Simulation summary

| formula | symmetry | functional | shear modulus [GPa] | Young's modulus [GPa] |
|---|---|---|---|---|
| ordered GeTe₀.₅Se₀.₅ | Pmc2₁, orthorhombic | r2SCAN+rVV10 | 17 | 42 |